crystal, space group, system, theory, net spin moment of the cell [μB], largest spin moment on one atom [μB]
LiNbO3-type MgTiO3, R3c, "P substituting for Mg, 1 in 8", LDA, 1, 0.213